Computed values

ordered W0.25Mo0.75Te2 (space group Imm2) (at 3 GPa) was studied in r2SCAN+rVV10, where its theoretical lowest direct band-gap energy E_dir equals 1.033 eV.